Within HSE06, Sn2Mg2SrBa [P-3m1, #164] is found to have a calculated bandgap energy of 0.00 eV.
Hf2P2O12S [Cc, #9] was studied in r²SCAN, where its hole mass parallel to the c-axis equals 2.4 m_0 and its hole effective mass along b equals 18 m_0.
Zn3AuAg4 [Pmm2, #25] was studied in r²SCAN, where its 450 nm reflectance equals 58 %, its 550 nm reflectance equals 79 %, its 633 nm reflectance equals 84 % and its 650 nm reflectance equals 84 %.
Within r2SCAN+rVV10, 6R-PbI2 [R-3m, #166] is found to have an electron effective mass in the ab plane of 0.28 m_0 and a c-axis electron effective mass of 2.5 m_0.
Within r²SCAN, ZnMn2V [P4/mmm, #123] is found to have a local magnetic moment on V of -2.25 Bohr magnetons, a local magnetic moment on Mn of 3.29 Bohr magnetons and a local magnetic moment on Zn of -0.07 Bohr magnetons.
Within r²SCAN, ScTaO4 [C2/c] is found to have a valence-band separation Ev1 − Ev2 of 0.15 eV.
Within r²SCAN, CaS [P63/mmc] is found to have a valence-band separation Ev1 − Ev2 of 0.00 eV.
WBa2O3F4 [Cc, #9] was studied in r²SCAN, where its CBM effective mass equals 2.10 m_0.